DFT results

4H-SiC (P6_3mc, no. 186), phosphorus-scandium pair (P_{C}–Sc_{Si}), on the quasi-cubic site of C and the quasi-cubic site of Si, net spin 1 μB at charge +1 and 0 μB at charge 0 by r²SCAN (remark: such barriers missed their lab check, and real ones can be far lower) => classical capture barrier from the configuration-coordinate curves (hole capture at charge 0) 0.02 eV, Marcus capture barrier (hole capture at charge 0) 0.03 eV
hydroxylated α-cristobalite SiO2(101) (single silanols, 4.9 OH/nm²), reaction O-H* + SnCl4 → O-SnCl3* + HCl (first ligand exchange), 1.63 nm² cell by r2SCAN+rVV10 => length of the new Sn-O bond in the product 1.92 Å
amorphous InGaZnO4 with 6.9 OH groups/nm², surface O atom (bonded to Ga and In; accepting an H bond from N; 0.4 Å below the adsorbate-free surface's top heavy atom) beside reacted SiH2(NEt2)2 (turned into C8H23N2Si (with H from the slab, on Ga and O)), coverage 0.43 per nm² by HSE06 ΔSCF on r2SCAN+rVV10 geometries (remark: its lab check passed, but had no case like this; one small patch, and a learned potential made the glass; the surface is metastable, as it has a lower form; other products may be lower) => core-level O 1s binding energy (from the vacuum level of the adsorbate-free surface, calibrated to one measured line) 534.09 eV, core-level O 1s binding-energy shift (relative to the substrate's own line) -0.44 eV
Hf (P6_3/mmc, no. 194), substitutional niobium (Nb_{Hf}) by PBEsol on r2SCAN geometries (remark: not checked against measurements) => solution energy (against bulk Nb) 0.59 eV
beta-Ga2O3 (C2/m), Pd on Ga's site, charge -1, spin 1, on the Ga site with 6 O at a mean 2.00 Å, about Cs symmetry, nucleus: Ga with 6 O at 1.89 to 2.09 Å, 3.06 Å from the atom with the most spin, mean of 2 alike by PBEsol on HSE06 geometries => quadrupole coupling eQVzz/h of ⁶⁹Ga -6.85 MHz, net spin on the atom (in its Voronoi cell) 0.000 electrons
bare Rh(111), band of the skeletal bend at Mo bonded to five F and three Rh (mixed with the skeletal bend at Rh bonded to F and 9 Rh; skeletal bend at Rh bonded to F, Mo and 9 Rh; the lower in wavenumber of 2 such; one mode per cell) at the reacting site after the step MoF6 → MoF5* + F*, 1.0 nm² cell by rev-vdW-DF2 (remark: not checked against measurements; the product may have lower forms) => infrared intensity (per cell, field normal to the surface) 0.0 km/mol
a-In–Ga–Zn–O with cation ratio In:Ga:Zn = 2:1:1, O atom (neighbours Ga at 1.86 Å (which has 4 O), Zn at 1.92 Å (4 O), In at 2.14 Å (6 O)), defect-free, quenched sample 6, 1 eV broadening, energy scale calibrated to ZnO's measured peak by LAK with a full core hole on r2SCAN geometries (remark: not checked against measurements; a learned potential made the glass) => peak cross-section of the O K-edge absorption (1st of 3 peaks) 0.85 Mb, peak cross-section of the O K-edge absorption (2nd of 3 peaks) 0.90 Mb, peak cross-section of the O K-edge absorption (3rd of 3 peaks) 0.91 Mb
A-La2O3, silicon-vacancy pair (Si_{La}–V_{O}), charge +2, spin 1/2, on the O site with 6 La at a mean 2.73 Å, about Cs symmetry, nucleus: O with 4 La at 2.35 to 2.45 Å, 2.35 Å from the atom with the most spin by r2SCAN on HSE06 geometries => quadrupole coupling eQVzz/h of ¹⁷O -0.72 MHz, net spin on the atom (in its Voronoi cell) 0.008 electrons